We ran PBEsol ΔSCF on r2SCAN+rVV10 geometries on an O atom (bonded to C and Si, and to Hf of the surface; one of 3 alike) of intact adsorbed Si(OEt)4 on clean (1̄11)-oriented monoclinic HfO₂ surface (coverage 0.76 per nm²) (remark: its lab check passed, but had no case like this) and found that its O 1s core-level binding energy (CLBE, from the surface's pre-adsorption vacuum level, aligned to one measured peak) is 537.89 eV and its ΔEB(O 1s) relative to the substrate line is 2.24 eV.